| Crystal | Symmetry | System | Theory | Remark | Direction-averaged residual resistivity per atomic percent in the dilute limit [μΩ cm per at.%] |
|---|---|---|---|---|---|
| TaAl3 | I4/mmm | Cl at an interstitial site (Cl_i), D0₂₂ phase | LAK + defect scattering theory | not checked against measurements; only the initial slope, as a whole at.% may add far less; spin-orbit coupling would change it; another form has nearly the same energy | 36.4 |